Computed values

Within r2SCAN+rVV10, Mo(CO)6 adsorbed on monolayer WS2 (freestanding) (undissociated, 0.72 molecules/nm²) is found to have a shortest nonbonded O···S distance between adsorbate O and surface S of 3.37 Å.